At the r2SCAN+rVV10 level, a shorted capacitor of wurtzite AlN (0001) on Pt(111) and under Ti-ended TiN(111) (8 cation planes thick, fcc Pt and rock-salt TiN strained to fit the film, abrupt single-domain model, polarized away from the top interface, planes counted from the interface that the polarization points away from) (remark: not checked against measurements) shows a LDOS at EF (cation plane 1) of 0.016 per eV per cation, a LDOS at EF (cation plane 2) of 0.00091 per eV per cation, a LDOS at EF (cation plane 3) of 0.00013 per eV per cation, a LDOS at EF (cation plane 4) of 1.9e-05 per eV per cation, a LDOS at EF (cation plane 5) of 4e-05 per eV per cation and a LDOS at EF (cation plane 6) of 0.00035 per eV per cation.
According to PBE0-D3(BJ)/SMD//B3LYP-D4, the aqueous oxidation of the Si-Ge bond of SiH2(GeH3)-GeH3 (a cluster model of SiGe) by H2O2 (1 further explicit water, etchant at 1 mol/L, an alternative to the lowest path found, multistep oxidation) (remark: this method missed its lab check; ωB97M-V's barriers for Ge and SiGe are far above those from measured etch rates) has a maximum Gibbs energy rise from the reactants or any minimum to a later transition state at 25 °C of 146.5 kJ/mol.